Simulation summary

According to ωB97X-D3(BJ), the transition state for the gas-phase protolysis reaction SiF(OCH3)3 + HF → SiF2(OCH3)2 + CH3OH (singlet path) has a bond-forming H···O distance of 1.11 Å and a forming-bond H-O Mayer BO of 0.59.
At the ωB97X-D3(BJ) level, the gas-phase reaction CoCp(CO) + Si(OOH)(OSiH3)3 → CoH(OOSi(OSiH3)3)Cp(CO) (second reactant: a molecular model of a hydroperoxide; surface modeled: silica) shows a separation in the product of the hydrogen and oxygen atoms whose bond was cleaved of 2.29 Å, a residual H···O Mayer bond order in the product after cleavage of that bond of 0.02, a newly formed Co–H bond distance in the product of 1.44 Å, a product Mayer bond order for the newly created Co–H bond of 0.85, a newly formed Co–O bond distance in the product of 1.86 Å and a product Mayer bond order for the newly created Co–O bond of 0.69.
According to ωB97X-D3(BJ), the reactant complex of the gas-phase protolysis Ti(CH3CH(CH3)O)4 + N2H4 → Ti(CH3CH(CH3)O)3(NH2NH) + CH3CH(CH3)OH (singlet) has a r(H–O) for the bond made in the reaction of 2.11 Å and a Mayer bond order of the H–O bond formed in the reaction of 0.03.
According to ωB97X-D3(BJ), the pre-reactive complex for the protonolysis reaction Ta(CH3O)2(OH)3 + H2O → Ta(CH3O)(OH)4 + CH3OH in the gas phase (singlet) has a r(H–O) for the bond made in the reaction of 2.91 Å and a Mayer bond order of the H–O bond formed in the reaction of 0.00.
At the ωB97X-D3(BJ) level, the protolytic elimination of HCl from RhCl3 + H2O2 to form Rh(OOH)Cl2 in the gas phase shows a second reactant's reacting H–O bond length of 0.97 Å and a MBO(H–O) for the reacting bond in the second reactant of 0.98.
According to ωB97X-D3(BJ), the gas-phase reaction MoOCl4 + C6H5OH → Mo(OC6H5)(OH)Cl4 (second reactant: a molecular model of a phenolic hydroxyl; surface modeled: an oxidised carbon mask, or a resist) has a separation in the product of the hydrogen and oxygen atoms whose bond was cleaved of 4.14 Å.
At the ωB97X-D3(BJ) level, the transition state for the gas-phase protolysis reaction Ta(CH3O)5 + HI → Ta(CH3O)4I + CH3OH (singlet path) shows a bond-forming H···O distance of 1.60 Å and a forming-bond H-O Mayer BO of 0.12.
According to ωB97X-D3(BJ), the reactant complex of the gas-phase addition Mo((CH3)3CN)2(N(CH3)2)2 + CH3OH → Mo((CH3)3CNH)((CH3)3CN)(N(CH3)2)2(CH3O) (singlet) has a distance between the H and O atoms whose bond is broken in the reaction of 0.98 Å, a H-O Mayer bond order (bond broken by the reaction) of 0.89, a r(Mo–O) for the bond made in the reaction of 3.70 Å, a Mayer bond order of the Mo–O bond formed in the reaction of 0.06, a r(H–N) for the bond made in the reaction of 2.94 Å and a Mayer bond order of the H–N bond formed in the reaction of 0.00.